Simulation summary

PBEsol (partly with r²SCAN force constants) + T-matrix and Boltzmann transport run on 4H-SiC (space group P6_3mc, no. 186), gold substituting for silicon, 4H polytype, hexagonal silicon site, q = -1, 2 unpaired spins, without phonon-carrier scattering, defect density 1e20 cm⁻³ (remark: the same calculation in r2SCAN missed its lab check on dopants that give free carriers; leaves out scattering by the defect's spin or reorientation; from a small supercell, whose images affect the defect strongly; rough, as its distortion may be an artifact of one k-point; the force constants are rough; sensitive to a small gap between the defect's levels) finished: mean inverse phonon lifetime at 2 THz from the defect mass difference alone = 5.2 ns⁻¹, mean inverse phonon lifetime at 3 THz from the defect mass difference alone = 80 ns⁻¹, mean inverse phonon lifetime at 4 THz from the defect mass difference alone = 800 ns⁻¹, mean inverse phonon lifetime at 6 THz from the defect mass difference alone = 110 ns⁻¹, mean inverse phonon lifetime at 8 THz from the defect mass difference alone = 60 ns⁻¹, mean inverse phonon lifetime at 12 THz from the defect mass difference alone = 67 ns⁻¹
r²SCAN + T-matrix and Boltzmann transport run on MgO (space group Fm-3m, no. 225), cerium substituting for magnesium, [defect] = 1×10²⁰ cm⁻³, q = +2, ignoring scattering from mobile carriers (remark: this method missed its lab check on dopants that give free carriers) finished: mean inverse phonon lifetime at 2 THz from the defect mass difference alone = 3.7 ns⁻¹, mean inverse phonon lifetime at 3 THz from the defect mass difference alone = 68 ns⁻¹, mean inverse phonon lifetime at 4 THz from the defect mass difference alone = 450 ns⁻¹, mean inverse phonon lifetime at 6 THz from the defect mass difference alone = 59 ns⁻¹, mean inverse phonon lifetime at 8 THz from the defect mass difference alone = 28 ns⁻¹, mean inverse phonon lifetime at 12 THz from the defect mass difference alone = 21 ns⁻¹